Computed values

dyscrasite (Ag₃Sb) in Pmm2, (010)-oriented surface, terminated by half a layer of AgSb, with 2 Ag beneath | r2SCAN | perpendicular relaxation of the outermost silver atoms away from the slab's central plane: -0.32 Å | perpendicular relaxation of the outermost antimony atoms away from the slab's central plane: -0.05 Å
tetragonal BaPtSn₃ in I4mm, (001)-oriented surface, Ba-terminated, with Sn beneath and, on the other side, Pt-terminated, with 2 Sn beneath | r2SCAN | surface energy averaged over both terminations: 0.83 J/m^2 | average isotropic surface stress (positive = tensile): -0.7 N/m
hexagonal La2O3 in P-3m1, F on O's site next to Ge on La's site | r2SCAN (remark: the host may rearrange around F_O–Ge_La(-2)) | binding energy (F(O) (q = +1) + Ge(La) (q = -3) ⇌ (F(O)–Ge(La)) (q = -2), positive = bound): 0.63 eV
tetragonal Mg₄TeSe₂S in P-4m2, Li-for-Mg substitution, 2g site at (0, 0.5, 0.15) | r2SCAN+rVV10 with HSE06 band edges (remark: further charges may be stable) | no. of unpaired electrons for defect charge 0: 1 | no. of unpaired electrons for defect charge -1: 0.00
HfZrO4 in Pc, Al on Zr's site next to Si on Hf's site, an ordered alloy | r2SCAN (remark: some electrons of Al_Zr–Si_Hf(-3) may be the host's own; some electrons of Si_Hf(-2) may be the host's own) | binding energy (Al(Zr) (q = -1) + Si(Hf) (q = -2) ⇌ (Al(Zr)–Si(Hf)) (q = -3), positive = bound): -0.05 eV
rutile GeO₂, Ge diffusion via vacancies, charge state -4 | RPA+ on HSE06's orbitals (remark: not checked against measurements) | 1NN hop barrier (d = 2.87 Å): 2.06 eV
Al2O3 in Pbcn, Ti on Al's site | r2SCAN with HSE06 band edges | emission FWHM at 300 K for hole capture in charge state 0: 0.75 eV
LaZn13 in Fm-3c, La and Zn on each other's sites, charge: 0 | r2SCAN (remark: ends as another defect, in which an exchanged atom lies far from the site that it was given) | swap energy ΔE_swap for two nearby atoms: 2.58 eV
As3Se4 in R-3m | r2SCAN+rVV10 | area-normalized exfoliation energy: 21.1 meV/Å² | layer exfoliation energy (ΔE_exf): 40 meV per atom | density of states D(EF) of the free-standing layer: 0.44 per eV per atom | work function W of the 2D sheet: 4.49 eV | single-layer thickness (outermost atoms, center to center): 9.28 Å
trigonal BaMg₂Bi₂ in P-3m1, (10-10)-oriented surface, terminated by half a layer of Ba, with MgBi beneath | r2SCAN+rVV10 | E_surf: 0.7 J/m^2
rhombohedral Sr₂Zr₇O₁₆ in R-3, Sr-on-Zr antisite, 18f position, fractional coordinates 0.0, 0.37, 0.89, synthesis conditions most favouring the defect | r2SCAN with HSE06 band edges (remark: further charges may be stable) | formation energy with the Fermi level at midgap: 0.85 eV
triclinic V₂P₄S₁₃ in P-1, (10-1)-oriented surface, terminated by 7 S, with 2 S beneath, from the bulk band edges | HSE06 | electron affinity χ: 4.3 eV
triclinic La₄Zr₃O₁₂ in P1, Al-for-Zr substitution, at (0.72, 0.41, 0.88) on Wyckoff site 1a, growth optimized to form this defect | r2SCAN with HSE06 band edges | formation energy with the Fermi level at midgap: 1.16 eV
SbOF3 in P-1 | r2SCAN+rVV10 | calculated energy gap: 3.7 eV
Y3ONS2 in C2/m, O vacancy | r2SCAN with HSE06 band edges (remark: further charges may be stable) | E_ZPL (hole capture, initial charge +1): 1.97 eV | structural relaxation energy after a defect of charge +1 captures a hole: 0.72 eV | avg. phonon energy (h⁺ capture at q = +1): 41 meV | lower bound on the Huang–Rhys factor S for hole capture in charge state +1: 17.8 | classical activation barrier to radiationless hole capture at a centre of charge +1: 0.54 eV | emission maximum assuming radiative hole capture by a center of charge +1: 1.25 eV
monoclinic SrO₂ in C2/c, H interstitial, μi fixed by the host's decomposition phases | r2SCAN with HSE06 band edges | ΔEf(q = +1) with the Fermi energy at the VBM: 0.65 eV | ΔEf(q = 0) with the Fermi energy at the VBM: 1.16 eV | ΔEf(q = -1) with the Fermi energy at the VBM: 2.86 eV
CaC2 in I4/mmm, (310) surface, ending in CaC2 over CaC2 | r2SCAN | perpendicular relaxation of the outermost carbon atoms away from the slab's central plane: 0.06 Å | perpendicular relaxation of the outermost calcium atoms away from the slab's central plane: -0.18 Å
diamond cubic Si in Fd-3m, substitutional Ge dopant complexed with a H interstitial | r2SCAN | (1+/1−) transition level above the valence band: 0.49 eV
geikielite (MgTiO3) in R-3, self-trapped electron | r2SCAN | trapping energy: 0.71 eV | level position below the CBM: 1.69 eV | structural distortion energy ΔE_dist: 0.98 eV | hopping activation energy Ea: 0.08 eV
monoclinic Ti(SeO₃)₂ in P2₁/c, N-for-O substitution, reduced coordinates (0.26, 0.16, 0.17), position 4e | r2SCAN with HSE06 band edges (remark: further charges may be stable) | spectral width of the emission at T = 300 K (e⁻ capture, initial q = 0): 0.69 eV
hexagonal TbPt₂Sn in P6₃/mmc, (10-13)-oriented surface, terminated by half a layer of Sn, with TbPt₂ beneath | r2SCAN | work function φ: 3.9 eV
tetragonal rutile SnO₂, N-for-O substitution complexed with a Zn-for-Sn substitution | r2SCAN | binding energy (N(O) (q = +2) + Zn(Sn) (q = 0) ⇌ (N(O)–Zn(Sn)) (q = +2), positive = bound): 4.79 eV | binding energy (N(O) (q = 0) + Zn(Sn) (q = 0) ⇌ (N(O)–Zn(Sn)) (q = 0), positive = bound): 1.66 eV | binding energy (N(O) (q = 0) + Zn(Sn) (q = -2) ⇌ (N(O)–Zn(Sn)) (q = -2), positive = bound): 0.02 eV
monazite-type LaAsO₄, (001)-oriented surface, O-terminated, with 2 O beneath, from the bulk band edges | HSE06 | ionisation energy: 8.7 eV
tetragonal Fe₃Co₄Ge in P4/mmm, (101)-oriented surface, terminated by half a layer of FeGe, with 2 Co beneath | r2SCAN | work function φ: 4.4 eV
monoclinic Ca₃Al₂As₄ in C2/c | r2SCAN with HSE06 band edges | p-type pinning energy E_pin(p) − E_VBM: -0.53 eV | depth of the n-type pinning level below EC: 0.20 eV
orthorhombic C₈H₆CdCl₂N₄ in Cmcm | r2SCAN+rVV10 | area-normalized exfoliation energy: 29.1 meV/Å² | layer exfoliation energy (ΔE_exf): 60 meV per atom | depth of the monolayer valence band maximum below the vacuum level: 5.63 eV | monolayer electron affinity: 4.59 eV
ZnSb2F12 in P-1, (011) surface, ending in F over F and F, from the bulk band edges | HSE06 | ionisation energy: 12.7 eV
Zn₀.₆₂₅Mg₀.₃₇₅GeO₃ in R-3, disordered solid solution | HSE06 | calculated energy gap: 4.8 eV
weberite-type Y₃TaO₇ in C222₁, N-for-O substitution, at (0, 0.43, 0.25) on the 4b Wyckoff position | r2SCAN with HSE06 band edges | spectral width of the emission at T = 300 K (e⁻ capture, initial q = 0): 0.70 eV
monoclinic ZrO2 in P21/c, interstitial O | r2SCAN with HSE06 band edges | (2+/1+) double donor level above the valence band: 0.85 eV | (2+/1+) double donor level below the conduction band: 4.36 eV | (1+/0) donor level above the valence band: 1.02 eV | (1+/0) donor level below the conduction band: 4.18 eV | (0/2−) transition level above the valence band: 2.38 eV | (0/2−) transition level below the conduction band: 2.82 eV
tetragonal Be₂SnGeAs₄ in I-4 | r2SCAN | calculated minimum direct band gap: 1.23 eV | calculated SOC-corrected band gap: 0.84 eV
spinel CoRh₂S₄, (311)-oriented surface, Rh-terminated, with 3 S beneath, from the bulk band edges | HSE06 | electron affinity χ: 4.5 eV